We ran optB88-vdW on rev-vdW-DF2 geometries on an ordered monolayer of the phosphonic acid C8H19O3P (R-PO(OH)2 → RPO3H* + ½ H2, R = octyl) on bare Cu(100) (5.26 molecules per nm², 2 per cell) (remark: not checked against measurements; noisy by about 0.05 eV) and found that its work function Φ of the uncoated substrate is 4.84 eV.